When O6Si2Sn in C2 (at the lattice parameters of GeSi2O6) is calculated with LDA (remark: doubtful), the harmonic mean of the directional hole effective masses is 2.411 m₀.